DFT results

Ba2CaSrNb2O9 [P-3m1, trigonal] by DFT (PBEsol) -> average ε∞ 4.528, static refractive index n(0) averaged over directions 2.128, signed birefringence (nε − nω) -0.114
TiP4 [C2/m], on the lattice of VP4 by DFT (PBEsol) -> mean density of states in a window of roughly ±0.2 eV centred on EF 0.397 states/eV per atom, polarization-averaged intraband plasma energy 4.162 eV, product of resistivity and electron mean free path, averaged over directions 15.62 10⁻¹⁶ Ω m²
BaRhSnGe2 [I4mm, tetragonal] by DFT (PBEsol) -> calculated electronic band gap 0.00 eV
Ni3Zn3Si [R-3m, rhombohedral] by DFT (r2SCAN) -> enthalpy of formation -0.24 eV per atom
TaPtSe3Te [Cm, monoclinic], -3.6% biaxial strain in the (100) plane by r²SCAN+D3(BJ) (remark: doubtful: the average over energy may be far from the value at the Fermi level itself, and can even change the other way) -> mean density of states in a window of roughly ±0.2 eV centred on EF 0.559 states/eV per atom
Cu2CdGeSeTe3 [Cm, monoclinic], +1.5% biaxial strain in the (001) plane by optB86b-vdW -> calculated electronic band gap 0.00 eV
MgCd4Se2Te3 [I-4m2, tetragonal] by HISS -> calculated electronic band gap 1.97 eV
Ca2Zn3Se4Te [R3m, rhombohedral] by DFT (PBEsol) -> average volume per atom 27.6 Å^3/atom